Al<sub>3</sub>N<sub>2</sub>As (11-20) in P3m1, #156 (t<sub>film</sub> = 4.9 Å) was studied in DFT (PBEsol), where its ionization potential (IP) equals 4.66 eV.

LaNO<sub>4</sub> (110) in I4<sub>1</sub>/amd, #141 (t<sub>film</sub> = 10.0 Å) was studied in DFT (PBE), where its ionization potential (IP) equals 6.09 eV.

An ultrathin sheet of Sn<sub>2</sub>SSe<sub>2</sub>Te in Pm, #6 (1-layer) was studied in r²SCAN+D3(BJ) (remark: doubtful), where its ionization potential (IP) equals 5.74 eV.

Within HSEsol, an ultrathin sheet of Janus SnSSe in P3m1, #156 (4 ML) (remark: doubtful: the run may have ended in a false, metastable or unconverged electronic or spin state) is found to have an ionization potential (IP) of 6.82 eV.

Within revPBE, the (100) surface of ZrO2 in C2/m (19.0 Å film) is found to have an ionization potential (IP) of 6.84 eV.

ordered Zr<sub>0.5</sub>Ti<sub>0.5</sub>O<sub>2</sub> (100) in I-4m2, #119 (t<sub>film</sub> = 7.8 Å) was studied in HSEsol, where its ionization potential (IP) equals 7.92 eV.

Experiment gives SiO2 (amorphous) an ionisation energy of 9.4 eV. Within HSEsol, a (110) slab of orthorhombic tridymite (SiO<sub>2</sub>) in C222<sub>1</sub>, #20 (t<sub>film</sub> = 13.2 Å) is found to have an ionization potential (IP) of 7.68 eV.

Within HSE06@PBE, AlInO<sub>3</sub> (11-20) in R3c, #161 (t<sub>film</sub> = 10.3 Å) is found to have an ionization potential (IP) of 7.85 eV.

ordered ZnSe<sub>0.5</sub>S<sub>0.5</sub> (100) in Pmn2<sub>1</sub>, #31 (t<sub>film</sub> = 5.8 Å) was studied in PBE+U, where its ionization potential (IP) equals 6.15 eV.

monoclinic Ba<sub>2</sub>BiTaO<sub>6</sub> (010) (t<sub>film</sub> = 9.1 Å) was studied in DFT (r2SCAN), where its ionization potential (IP) equals 4.46 eV.

An ultrathin sheet of SnPtS<sub>4</sub> in P2/m, #10 (2 ML) was studied in DFT-LDA, where its ionization potential (IP) equals 6.27 eV.

Within DFT (r2SCAN), Li<sub>4</sub>NH (001) in I4<sub>1</sub>/a, #88 (t<sub>film</sub> = 7.4 Å) is found to have an ionization potential (IP) of 2.44 eV.

An ultrathin sheet of BiSb<sub>3</sub>Se<sub>2</sub>Te<sub>4</sub> in Pm, #6 (1-layer) was studied in PBE+D3 (remark: doubtful), where its ionization potential (IP) equals 5.04 eV.

Within DFT (PBE), ordered Sn<sub>0.5</sub>Si<sub>0.5</sub>O<sub>2</sub> (100) in Pmn2<sub>1</sub>, #31 (t<sub>film</sub> = 4.4 Å) is found to have an ionization potential (IP) of 6.67 eV.

Measurements on GaN (P63mc) find an ionisation energy of 7.5 eV (p-type; sum of electron affinity and band gap). Within DFT (PBE), cubic GaN (110) (t<sub>film</sub> = 11.3 Å) is found to have an ionization potential (IP) of 5.73 eV.

Within DFT-LDA, the point defect Ga<sub>In</sub> in a sheet of BiInSe<sub>3</sub> (in-plane biaxial strain ε = -0.8%, substitution fraction 1/7) (remark: doubtful) is found to have an ionization potential (IP) of 6.15 eV.